Computed values

m-HfO2, C–Lu defect pair (C(O)–Lu(Hf)), charge +2, spin 1/2, on the O site with 3 Hf at a mean 2.08 Å, about C1 symmetry, nucleus: C with 2 O at 1.37 to 1.41 Å, 2 Hf at 2.30 to 2.50 Å and 1 Lu at 2.65 Å, part of the defect and with the most spin by PBEsol on HSE06 geometries → ¹³C Fermi contact term a 61.7 MHz, anisotropic ¹³C HFC A_aniso (A∥ = A_iso + 2A_aniso) 52.0 MHz, local spin population from Voronoi analysis 0.487 electrons
α-Ge, Sb–O defect pair (Sb(Ge)–O(i)), at the measured lattice, charge +1, atom: Sb with 4 Ge at 2.58 to 2.63 Å and 1 O at 2.89 Å, part of the defect by r2SCAN meta-GGA → QTAIM atomic charge of Sb in the ground state 0.04 e
amorphous In-Zn oxide (In:Zn = 5:1), In atom (bonded to 5 O; 3.81 Å from the defect) at an O vacancy with one H 2.3 Å away (charge -1; as H on metal; the missing O was bonded to 1 In and 2 Zn; the metals nearest to the vacant site are Zn at 1.5 Å, Zn at 1.6 Å, In at 1.8 Å, In at 3.0 Å and In at 3.7 Å) by r2SCAN meta-GGA (remark: such values missed their lab check, which had only other elements; a learned potential made the glass; it may ionize in a larger cell; metals trap two of the electrons, and in HSE06 such forms are almost never as stable as charge +1) → ¹¹⁵In NQCC (C_Q) 139 MHz, EFG asymmetry parameter η 0.74
diffusion of the pair of substitutional Ti and a vacancy on Al sites in bulk CsCl-type RhAl by r2SCAN meta-GGA (remark: not checked against measurements) → activation barrier for migration 2.90 eV
a single Re adatom on Si(111), with one CH3 on each top Si atom, unreacted with the surface by DFT (PBEsol) (remark: the same calculation in r2SCAN+rVV10 missed its lab check; rests on an intact structure that is metastable against reacting with the surface) → energy gain on adsorption of an isolated atom, E(slab) + E(free atom) − E(adatom/slab) 0.08 eV
zinc-blende InP [F-43m], Bi on In's site, in its lowest form at each charge by r2SCAN meta-GGA → relaxation volume of the defect with charge 0 15.4 Å3, strain derivative of the formation energy in charge state 0 under tensile biaxial strain in the (001) plane -59 meV/%, strain coefficient of the formation energy for uniaxial stress along [110], tension positive, charge state q = 0 -30 meV/%
surface Al(CH3)3 splitting into Al(CH3)2 and CH3, all adsorbed, on Al/Co-terminated CoAl(110) precovered with 3.3 PF3 per nm², periodic surface cell of 0.91 square nanometres by rev-vdW-DF2 (remark: this method missed its lab check on clean surfaces' barriers; it may split as it lands; no saddle, as the path falls straight to the products; DFT didn't follow the whole path) → maximum energy along the proposed reaction path, relative to the adsorbed reactant 0.19 eV
*CH2 → *CH + *H on Ni2Al3(10-11) (Al-terminated) by RPBE//rev-vdW-DF2 (remark: not checked against measurements) → surface reaction energy ΔE, each adsorbate in its own cell -0.43 eV
free-standing wurtzite (P6_3mc) ZnO(0001) slab with 6 cation layers, 2×2 supercell, 4 F⁻ adsorbed on the positive surface and as many H⁺ on the negative surface per 36 Å² cell by PBEsol on r2SCAN+rVV10 geometries (remark: not checked against measurements; the relaxation didn't fully converge; unsure, as the film's gap is nearly or fully closed in r2SCAN+rVV10; without spin, though a triplet is lower in r2SCAN+rVV10; includes the effect of the field from its faces' net charge) → surface excess energy per unit area relative to the parent crystal and gaseous HF at 0 K, averaged over both sides 0.894 J/m^2, formation energy from bulk wurtzite (P63mc) and free HF molecules at 0 K 168.0 meV per cation
Ru(0001), with a full layer of H in fcc hollows, O atom (in C8H21HfO4; bonded to H, C and Hf) of reacted Hf(OEt)4 (turned into C8H21HfO4 (with H from the slab, on Ru)), coverage 0.63 per nm² by r2SCAN+rVV10 (remark: other products may be lower) → length of the O–H bond 0.97 Å, length of the O–C bond 1.45 Å, length of the O–Hf bond 2.33 Å, height along the surface normal, measured from the adsorbate-free slab's topmost heavy atom 2.9 Å
adsorbed SiF3 on Pt(111) by RPBE//rev-vdW-DF2 (remark: the same calculation in rev-vdW-DF2 missed its lab check) → E_form (ref. HF(g), SiH4(g), H2(g)) -4.24 eV
uncovered (111) face of rhodium, surface Rh atom (bonded to 9 Rh, and to N of the adsorbate; 0.1 Å above the adsorbate-free surface's top heavy atom; one of 2 alike) beside the adsorbed product of the step SiMe3(NMe2) → SiMe3* + NMe2*, adsorbed at an areal density of 1.01/nm² by r2SCAN+rVV10 (remark: the product may have lower forms) → minimum Rh–Rh bond length 2.61 Å, longest Rh–Rh bond 2.77 Å, length of the Rh-N bond to the adsorbed species 2.09 Å
MgO [Fm-3m], Sc on Mg's site next to a vacancy of Mg, charge -1, atom: Sc with 6 O at 2.03 to 2.19 Å, part of the defect by r2SCAN meta-GGA → QTAIM atomic charge of Sc in the ground state 2.01 e
zircon-type HfSiO4, F–N defect pair (F(O)–N(O)), charge -1, spin 1/2, about Cs symmetry, nucleus: O with 1 Si at 1.65 Å and 2 Hf at 2.08 to 2.25 Å, 1.65 Å from the atom with the most spin, mean of 2 alike by PBEsol on HSE06 geometries (remark: this charge is never the stable one) → isotropic hyperfine parameter a for ¹⁷O -32.1 MHz, anisotropic ¹⁷O hyperfine coupling constant b (A∥ = a + 2b) -6.43 MHz, local spin population from Voronoi analysis 0.046 electrons
uncovered (110) face of molybdenum, surface Mo atom (bonded to 10 Mo, and to Br of the adsorbate; level with the adsorbate-free surface's top heavy atom; one of 6 alike) beside intact adsorbed TiBr4, adsorbed at an areal density of 0.89/nm² by RPBE ΔSCF on r2SCAN+rVV10 geometries (remark: its lab check passed, but had no case like this; partly dissociated, with a bond stretched by over 18%; at best metastable, as a reacted form is lower) → Mo 3d5/2 BE (vs. E_F, one-point calibration to experiment) 227.67 eV, XPS chemical shift of Mo 3d5/2 from the substrate component -0.22 eV
isolated Rh adatom on Au(111) at an A step (square microfacet) by transition-state theory on r2SCAN+rVV10 (remark: this method missed its lab check on barriers; the adatom is metastable, as it's lower once it enters or rearranges the surface) → intralayer hop rate per path on the terrace, 25 °C 2e+10 s⁻¹, intralayer hop rate per path on the terrace, 100 °C 5e+10 s⁻¹